Computed values

gaseous Mo(NtBu)Me2, name: (tert-butylimido)dimethylmolybdenum by PBE0-D3(BJ)//ωB97X-D3(BJ) (remark: the singlet is spin-contaminated, so the true gap may differ much) → electronic energy of the singlet relative to the triplet 0.35 eV
O-site Cl dopant in low-density a-InGaZnO₄ (5.24 g/cc), charge +1, as a chloride ion, with Cl bonded to Ga at 2.27 Å, Zn at 2.69 Å by r2SCAN (remark: a learned potential made the glass) → highest harmonic wavenumber of the defect's atoms, with the host held 284 cm-1, Bader charge of that Cl -0.65 e
ligand-exchange pathway from Rh(CH₂CHCH₂)₃ + Al(CH₃)₂Cl to Rh(CH₂CHCH₂)₂Cl + Al(CH₂CHCH₂)(CH₃)₂ in the gas phase by PW6B95-D3(BJ)//ωB97X-D3(BJ) (remark: not checked against measurements) → reaction enthalpy at 298 K 108.4 kJ/mol
methylated amorphous SiO₂ with 2.8 Si-CH₃/nm² and 1.4 OH/nm² (model of SiOCH), MoCl5 adsorbed on a full inhibitor layer of acetic acid (bound by AcOH + OH* → C2H3O2* + H2O; 0.7 per nm²), in-plane cell area 1.45 nm², pressure of the gas 10 Pa by transition-state theory on r2SCAN+rVV10 (remark: not checked against measurements; one patch of a glass that a learned potential made; the slab may have a lower form; with estimated vibrations) → log10 of the equilibrium fractional coverage by the intact molecule, ignoring reactions (400 °C) -9.8
Al(C₂H₅)₃Cl + ScCl₂ → Al(C₂H₅)₂Cl + Sc(C₂H₅)Cl₂ reaction with all species adsorbed on Al/Sc-terminated Al₃Sc(111) by harmonic transition-state theory on r2SCAN+rVV10//rev-vdW-DF2 (remark: the same calculation in rev-vdW-DF2 missed its lab check on barriers; the saddle is only one stage's, and another may be higher; DFT didn't follow the whole path) → log10 of the forward rate constant in s⁻¹ (200 °C, per site at unit coverages) 10.0, log10 of the forward rate constant in s⁻¹ (300 °C, per site at unit coverages) 10.4, log10 of the forward rate constant in s⁻¹ (400 °C, per site at unit coverages) 10.7, log10 of the backward rate constant in s⁻¹ (300 °C, per site at unit coverages) 2.7
GaAs (gallium(III) arsenide), antisite Ga on the As sublattice, charge -1, spin 1/2, about C3v symmetry, nucleus: Ga with 3 As at 2.45 to 2.46 Å and 1 Ga at 2.55 Å, 2.55 Å from the atom with the most spin by HSE06 → net spin on the atom (in its Voronoi cell) 0.233 electrons, net s spin on the atom (in its PAW sphere) 0.038 electrons, net p spin on the atom (in its PAW sphere) 0.167 electrons, net d spin on the atom (in its PAW sphere) 0.011 electrons
an intermediate of the gas-phase ligand exchange NbBr5 + AlI3 → NbBr4I + AlBrI2, singlet, with both the old and the new bonds by ωB97X-D3(BJ) → Al-Br distance (bond that the reaction forms) 2.38 Å, Al-Br Mayer bond order (bond that the reaction forms) 0.73
clean m-HfO₂(1̄11), Cl atom (bonded to B) of intact adsorbed BCl3, surface coverage 0.76 nm⁻² by r2SCAN on r2SCAN+rVV10 geometries → Bader charge of Cl (ground state) -0.72 e, Bader charge of Cl (with the core hole, counting its charge) 0.05 e, adsorbate's gain of Bader electrons with the core hole (which overstates the charge transfer) 0.15
the gas-phase dissociative electron attachment e⁻ + WCpH → WCp⁻ + H by PBE0-D3(BJ)//ωB97X-D3(BJ) (remark: not checked against measurements; a ground state's spin is unsure) → thermochemical threshold energy at 0 K 2.75 eV
Mo((CH3)3CN)2(N(CH3)2)2 adsorbed on Mo(110) precovered with 4.6 O per nm², cell cross-section 1.75 nm^2 by RPBE//rev-vdW-DF2 (remark: the same calculation in rev-vdW-DF2 missed its lab check on clean surfaces) → adsorption energy (negative if bound) 0.40 eV, change in adsorption energy from the clean surface (positive if weaker) 0.83 eV
H overlayer of adatoms on Al-terminated Al₃Ta(110), cell cross-section 1.4 nm^2 by rev-vdW-DF2 → work function (10.8 per nm²) 4.38 eV, mean Bader charge per adsorbate (10.8 per nm²) -0.72 e, work function (12.9 per nm²) 4.20 eV, mean Bader charge per adsorbate (12.9 per nm²) -0.72 e
gas-phase dissociation SnMe3(OSiMe3)⁻ → SnMe3⁻ + OSiMe3 by ωB97M-V//ωB97X-D3(BJ) (remark: not checked against measurements; the ion is at best metastable) → dissociation energy at 0 K 2.57 eV
AlN (aluminum nitride) in P6₃mc, #186, recoil event initiated on the aluminum sublattice, wurtzite, PKA bonded to 4 N, 192-atom supercell at 0 K, recoil direction [-0.51 0.89 -0.38 -1], 42° from the direction to a bonded neighbor, impact parameter 0.5 Å with the N atom 4.3 Å ahead by r2SCAN molecular dynamics (remark: not checked against measurements) → energy stored in the relaxed damage (after a recoil of 51.4 eV) 11.64 eV
single Ir adatom on Ir(111) with 25% of the surface-layer atoms replaced by Pt by transition-state theory on r2SCAN+rVV10 (remark: not checked against measurements; the added element's arrangement is assumed) → rate per path of hopping in the easiest direction (25 °C) 0.0022 s⁻¹, rate per path of hopping in the easiest direction (100 °C) 2.3 s⁻¹, rate per path of hopping in the easiest direction (250 °C) 6700 s⁻¹, rate per path of hopping in the easiest direction (400 °C) 550000 s⁻¹
amorphous Al₂O₃ with 7.2 OH/nm², MoCl5 adsorbed on a full inhibitor layer of 1,2,4-triazole (bound by triazole + OH* → C2H2N3* + H2O; 2.7 per nm²), simulation cell cross-section 1.11 nm² by transition-state theory on optB88-vdW//r2SCAN+rVV10 (remark: not checked against measurements; one patch of a glass that a learned potential made; the slab has a lower form; with estimated vibrations) → Arrhenius activation energy of molecular desorption (400 °C) 1.75 eV, log10 of the rate constant of molecular desorption in s⁻¹ (250 °C) 0.9, log10 of the rate constant of molecular desorption in s⁻¹ (400 °C) 4.7, log10 of the rate constant of molecular desorption in s⁻¹ (550 °C) 7.1
bare Co(0001), surface Co atom (bonded to 9 Co, and to N and F of the adsorbate; 0.3 Å above the adsorbate-free surface's top heavy atom) beside reacted NF3 (split into N (on Co) and 3 × F (on Co)), coverage 1.19 per nm² by r2SCAN on r2SCAN+rVV10 geometries (remark: other products may be lower) → Bader charge of Co (ground state) 0.46 e, Bader charge of Co (with the core hole, counting its charge) 0.27 e, local spin moment of Co (ground state) 1.90 μB, local spin moment of Co (with the core hole) 0.30 μB